Simulation summary

With HSE06 (partly with r2SCAN force constants) + T-matrix and Boltzmann transport, we obtain for nickel at the silicon position in 4H-silicon carbide (4H, Si(h) site, charge state -2, 2 unpaired electrons, free-carrier scattering neglected, defect concentration 1×10²⁰ cm⁻³) (remark: the same calculation in r2SCAN missed its lab check on dopants that give free carriers; the defect's scattering is probably a little low; leaves out scattering by the defect's spin or reorientation; from a small supercell, whose images affect the defect strongly) a lattice thermal conductivity at 300 K (perpendicular to c) of 189 W/(m K) and a lattice thermal conductivity at 300 K (along c) of 163 W/(m K).